Crystal & Space group & Case & Functional & Remark & Result \\
\hline
LiKBr$_{2}$ & Cmcm & (010) face, 21.7-Å-thick slab & mBEEF & doubtful: it includes the strain energy of another functional's geometry & surface energy per unit area 0.28 J/m^2 \\
AgLaCaSe$_{3}$ & P2$_{1}$/m & (010) face, 8.3-Å-thick slab & HSE06 & - & computed min. direct gap 3.058 eV \\
MoTiS$_{2}$Se$_{2}$ & P3m1 & phosphorus on the sulfur site (next to 3 Ti), site fraction 1/8 & HSE06+D3(BJ) & - & density of states within about 0.4 eV of the Fermi energy 0.134 states/eV per atom \\
Zr3Ta3Al2C4 & P3m1 & Sn substituting for Al (next to 6 Al, 3 Ta and 3 Zr), 1 in 6 & r²SCAN+SOC & - & ΔE$_{sub}$ -0.18 eV \\